Calculated properties

CoLiN in Pmn21 by mBEEF => mean atomic volume 9.1 Å^3/atom
Sr2MgH6 in P-3m1 by r2SCAN => mean atomic volume 12.1 Å^3/atom